{"formula": "ordered Ba0.5Sr0.5NbO3", "sg": "Fm-3m, #225", "xc": "MACE-MPA-0 (machine-learned potential)", "energy of formation [eV per atom]": -2.9}